calcium metagermanate (CaGeO3) in C2/c, #15 | r²SCAN | elastic modulus c44 52.6 GPa | elastic modulus c55 35.1 GPa | elastic modulus c66 56.7 GPa | elastic modulus c15 13.5 GPa | elastic modulus c25 -10.4 GPa | elastic modulus c35 24.5 GPa
La2Nb3Si4 in P21/c, #14 | r²SCAN | elastic modulus c11 217 GPa | elastic modulus c12 75.8 GPa | elastic modulus c13 66.1 GPa | elastic modulus c22 218 GPa | elastic modulus c23 73.4 GPa | elastic modulus c33 252 GPa
Mn2Si2O7 in Cmcm, #63 | r²SCAN+U | elastic modulus c11 294 GPa | elastic modulus c12 83.2 GPa | elastic modulus c13 65.7 GPa | elastic modulus c22 115 GPa | elastic modulus c23 31.4 GPa | elastic modulus c33 200 GPa
holmium tritelluride (HoTe3) in Cmcm, #63 | r²SCAN+rVV10 | elastic modulus c11 106 GPa | elastic modulus c12 12.3 GPa | elastic modulus c13 73.1 GPa | elastic modulus c22 60.7 GPa | elastic modulus c23 11.3 GPa | elastic modulus c33 109 GPa
LaY2Sb3 in Immm, #71 | r²SCAN+rVV10 | elastic modulus c11 110 GPa | elastic modulus c12 17.7 GPa | elastic modulus c13 59.7 GPa | elastic modulus c22 150 GPa | elastic modulus c23 18.0 GPa | elastic modulus c33 110 GPa
Zr3TiMn8 in P1, #1 | r²SCAN | elastic modulus c11 178 GPa | elastic modulus c12 39.3 GPa | elastic modulus c13 30.5 GPa | elastic modulus c22 183 GPa | elastic modulus c23 23.9 GPa | elastic modulus c33 179 GPa
Li4P4O8N4H4·4H2O in P-1 | r²SCAN | elastic modulus c24 -6.8 GPa | elastic modulus c25 -1.6 GPa | elastic modulus c26 8.8 GPa | elastic modulus c34 -4.1 GPa | elastic modulus c35 2.3 GPa | elastic modulus c36 -1.4 GPa
half-Heusler HfCoBi | r²SCAN | elastic modulus c11 265 GPa | elastic modulus c12 71.7 GPa | elastic modulus c44 61.0 GPa